Calculated properties

r2SCAN+rVV10//rev-vdW-DF2 gives the reaction AlH(CH3)2* → AlH(CH3)* + CH3* on Al-terminated γ-TiAl(110) precovered with 7.3 I per nm² (1.37 nm² cell) (remark: the same calculation in rev-vdW-DF2 missed its lab check on clean surfaces' barriers; the layer has a lower arrangement that the search missed; the barrier may be too high, as the path starts above the reactants' lowest state; the surface itself rearranges; counts from the reactant's rearranged layer; the top may be too high, as its layer is in a higher form than the reactant's; the search may have missed a lower arrangement of the layer; may include a further rebuilding of the surface; any barrier to entering the layer is left out; no saddle was found on the path; the slab's lower magnetic state isn't used) a barrier along the proposed path, relative to the gas-phase reactant of -0.19 eV.

RPBE//r2SCAN+rVV10 gives the reaction SiH3* + H* → SiH4(g) (recombinative desorption) at two neighbouring top atoms (Ga-SiH3 and Ga-H) on otherwise H-covered GaN(0001) (H on three top atoms in four, 1.05 nm² cell) (remark: r2SCAN+rVV10 missed its lab check on barriers; a higher saddle may lie on the way; the saddle covers only a later part of the step; the surface rearranged as it relaxed) an activation energy Ea of 2.25 eV and a ΔE‡_overall, largest rise from any state to a subsequent one, desorption step included of 2.25 eV.

harmonic transition-state theory on optB88-vdW//rev-vdW-DF2 gives the reaction Al(hfac)Cl* → Al(hfac)* + Cl* on Al/Cu-terminated θ-CuAl2(101) (hfac: hexafluoroacetylacetonate) (remark: the same calculation in rev-vdW-DF2 missed its lab check on barriers) a log10(k1/s⁻¹), forward step, T = 200 °C of 6.5, a log10(k1/s⁻¹), forward step, T = 300 °C of 7.6, a log10(k1/s⁻¹), forward step, T = 400 °C of 8.4 and a log₁₀(k_−1/s⁻¹), reverse step, per site with θ = 1 for each reacting adsorbate, T = 300 °C of 11.6.

rev-vdW-DF2 predicts that an ordered monolayer of the carboxylic acid C7H6O2 (R-COOH → RCOO* + H*, R = phenyl, H* on a surface anion) on bare RuO2(110) (remark: this kind of calculation missed its lab check; r2SCAN+rVV10's magnetism here may be an artefact; at one density or more, not every molecule is bonded to the surface; at one density or more, protons moved, so the layer isn't quite the equation's product; at one density or more, without spin, though the layer may be magnetic) has a packing density with the lowest energy per molecule among 2.55, 3.4 and 5.1 of 2.55 molecules/nm².

HSE gives Y on Hf's site next to interstitial H in monoclinic HfO2 (P21/c) (charge -1, spin 1/2, about C1 symmetry, nucleus: Y with 7 O at 2.15 to 2.35 Å and 1 H at 2.73 Å, part of the defect, 4.23 Å from the atom with the most spin) (remark: hardly checked against measurements for such a metal; this charge is never the stable one; the isotropic part lacks core polarization) a ⁸⁹Y isotropic hyperfine coupling constant of 0.00 MHz and an Y-89 axial HFCC b (A∥ = a_iso + 2b) of -0.03 MHz.

RPBE predicts that Mo3 cluster adsorbed on clean IrO2(110) (lowest form found, unreacted with the surface) (remark: the same calculation in r2SCAN+rVV10 missed its lab check; may include a change of the surface itself; rests on an intact structure that is metastable against reacting with the surface; the thin slab distorts) has an island binding energy per atom with respect to well-separated adatoms (> 0 if bound) of 0.42 eV, a detachment energy of one atom to an isolated adatom of 0.32 eV, a per-atom energy with the bulk metal as zero of 0.91 eV and an Eb = (E_slab + n E_atom − E_cluster/slab)/n of 4.74 eV.

HSE06 on r2SCAN geometries predicts that an In atom (bonded to 5 O; 2.43 Å from the defect) at interstitial H (charge -1; as a hydroxyl; nearest metals In at 2.4 Å, In at 2.7 Å, In at 2.7 Å, In at 3.0 Å and Ga at 3.2 Å) in amorphous In-Ga-Zn oxide (In:Ga:Zn = 3:1:1) (remark: such values missed their lab check, which had only other elements; a learned potential made the glass; the structure isn't a minimum in HSE06; it may ionize in a larger cell; metals trap two of the electrons, and in HSE06 such forms are almost never as stable as charge +1) has an indium-115 quadrupolar coupling C_Q of -268 MHz.

HSE gives an O vacancy near the SiO2/Si0.5Ge0.5(001) interface, with Si0.5Ge0.5 strained to Si (5.6 Å into the amorphous SiO2 from interface 1, at a site bonded to 2 Si) (remark: one site in one model; shallow levels aren't counted) a sole stable charge state within the Si0.5Ge0.5 band gap of 0.00 e.

unimolecular rate theory on CCSD(T)//PBE0-D3(BJ) predicts that gaseous HfCpCl3 (10 Pa in 100 Pa of N2) (remark: the same calculation in ωB97M-V missed its lab check on main-group rates) has a log10 of the upper limit to the total single-step unimolecular decomposition rate in s⁻¹ at 100 °C of -41.9, a log10 of the upper limit to the total single-step unimolecular decomposition rate in s⁻¹ at 200 °C of -29.0, a log10 of the upper limit to the total single-step unimolecular decomposition rate in s⁻¹ at 300 °C of -20.6 and a log10 of the upper limit to the total single-step unimolecular decomposition rate in s⁻¹ at 400 °C of -14.7.

r2SCAN+rVV10 on rescaled PBEsol geometries predicts that the ledge along [0-11] characteristic of vicinal planes tilted towards (100) from the (211) face of W (Im-3m) (unreconstructed, one layer high, from the vicinal (411) surface with terraces 4.6 Å wide) (remark: this method missed its lab check; depends on the convention for the terraces' area, here their perpendicular projection) has a formation energy per step-edge period of 638 meV and a step formation energy β per unit length of 142.3 meV/Å.

r2SCAN+rVV10//rev-vdW-DF2 predicts that HCOOH* → CHOH* + O* on Mo(110) precovered with 1.7 C6H6/nm² (1.75 nm² cell) (remark: the same calculation in rev-vdW-DF2 missed its lab check on clean surfaces' barriers; the barrier may be too high, as the path starts above the reactants' lowest state; any barrier to entering the layer is left out) has an Ea,app (from the gas-phase reactant) of -1.45 eV.

r²SCAN predicts that a nitrogen interstitial in AlN (charge -1, Cs symmetry, atom: the defect's N, with 1 N and 4 Al as neighbours) has an Einstein wavenumber ν̃_E in the stiffest direction with the remaining atoms held fixed of 918 cm⁻¹, a single-atom vibrational frequency along the axis of intermediate stiffness with all other atoms frozen of 649 cm⁻¹ and an Einstein wavenumber along the softest principal axis (all other atoms fixed) of 367 cm⁻¹.

PBEsol on HSE06 geometries predicts that substitutional fluorine on the oxygen site in zircon-type ZrSiO4 (charge 0, spin 1/2, about Cs symmetry, nucleus: F with 1 Si at 1.65 Å and 1 Zr at 2.28 Å, part of the defect, 2.83 Å from the atom with the most spin) (remark: this charge is never the stable one) has a net unpaired spin inside the atomic Voronoi polyhedron of 0.051 electrons.

PBEsol on r2SCAN geometries gives an extra Pt atom in amorphous MoN (relaxed from the largest voids, mean over sites) (remark: the same calculation in r2SCAN missed its lab check; a learned potential made the glass; other atoms move most in some hops; single hops understate the barrier to diffusion) a lowest single-hop migration barrier of 1.42 eV.

HSE06 ΔSCF on r2SCAN geometries gives an O atom (neighbours Ga at 1.86 Å (which has 5 O), Ga at 1.89 Å (5 O), Ga at 1.91 Å (4 O)) in amorphous oxide of In and Ga in the atomic ratio 1:5 (defect-free, quenched sample 6) (remark: not checked against measurements; a learned potential made the glass) a ΔEB(O 1s) with respect to the pristine-film O average of 0.48 eV.

r²SCAN predicts that an extra Sb atom in amorphous Ta4N (relaxed from the largest voids, mean over sites) (remark: not checked against measurements; a learned potential made the glass; the glass settled further at some sites) has a formation energy in the Sb-rich limit (bulk Sb reference) of -0.16 eV.

RPBE//r2SCAN+rVV10 gives the reaction HF(g) → F(surface) + 1/2 H2(g) on initially unpassivated rhodium (100) surface with fluorine adsorbed to an areal density of 3.5 atoms/nm² (1.15 nm² cell) (remark: r2SCAN+rVV10 missed its lab check) a mean differential reaction energy over the range from zero to this coverage of 0.24 eV.

HSE predicts that substitutional magnesium on the silicon site complexed with substitutional chlorine on the carbon site in 4H-SiC (4H polytype, charge 0, spin 1/2, on the hexagonal site of C and the quasi-cubic site of Si, about C1 symmetry, nucleus: C with 4 Si at 1.85 to 1.90 Å, 4.36 Å from the atom with the most spin) has a principal ¹³C hyperfine coupling constant of smallest magnitude of 26.2 MHz, a ¹³C hyperfine principal value A2 (intermediate in magnitude) of 26.4 MHz, a largest-magnitude principal value of the ¹³C hyperfine tensor of 29.5 MHz and a core-polarization contribution to the ¹³C isotropic hyperfine coupling constant of -0.28 MHz.

RPBE//rev-vdW-DF2 predicts that the reaction 5 MoH2Cp2(g) + 3 SiH3CH3(g) → Mo5Si3(s) + 53/5 CpH(g) + 36/5 H2(g) (remark: this method missed its lab check, putting depositions too far uphill) has a ΔE_rxn (electronic) of -0.74 eV, a ΔG_rxn (200 °C, each gas at 1 bar) of -7.57 eV, a ΔG_rxn (300 °C, each gas at 1 bar) of -8.94 eV and a ΔG_rxn (400 °C, each gas at 1 bar) of -10.29 eV.

transition-state theory with Eckart tunneling on ωB97M-V//ωB97X-D3(BJ) gives RhCl(PF3)2 + (CH3)2NNH2 → Rh(CH3N(CH3)NH)(PF3)2 + HCl (protonolysis, gas phase) (remark: this method missed its lab check on rates; overstated, as the saddle lies below the reactants; the pair may be trapped as a complex) a log10 k at 100 °C (high-pressure limit, k in cm³ molecule⁻¹ s⁻¹) of -10.2, a log10 k at 200 °C (high-pressure limit, k in cm³ molecule⁻¹ s⁻¹) of -11.4, a log10 k at 300 °C (high-pressure limit, k in cm³ molecule⁻¹ s⁻¹) of -12.2 and a log10 k at 400 °C (high-pressure limit, k in cm³ molecule⁻¹ s⁻¹) of -12.8.

DD-RSH-CAM gives interstitial Ru in 3R-MoS2 (R3m) (remark: a lower state may be missing; less sure for a partly filled d or f shell; a charge may not be stable; this method missed its lab check) a (0/-1) CTL below the CBM of 0.17 eV.

optB88-vdW on rev-vdW-DF2 geometries predicts that an ordered monolayer of the sulfonic acid C6H6O3S (R-SO3H → RSO3* + ½ H2, R = phenyl) on bare Ta(110) (remark: not checked against measurements; a small difference, which magnifies errors; at one density or more, a packing with broken molecules is lower, so the layer may not last) has a grafting energy per additional molecule between grafting densities of 4.35 and 5.21 nm⁻² (negative = favourable) of -0.1 eV.

rev-vdW-DF2 predicts that Al(CH3CH(CH2)CH3)3 adsorbed on Al/Sc-terminated Al3Sc(111) precovered with 5.4 I per nm² (2.03 nm² cell) (remark: this method missed its lab check on clean surfaces; it binds differently on the clean surface) has an adsorption energy relative to that on the clean surface (positive = destabilized) of 0.79 eV.

rev-vdW-DF2 gives a single titanium atom adsorbed on a suspended TiS3 monolayer (remark: depends on the cell's size; such values missed their lab check) a (+2/+1) CTL above the VBM of -0.57 eV, a (+2/+1) CTL below the CBM of 0.87 eV and a vacuum-referenced (+2/+1) charge transition level of -6.15 eV.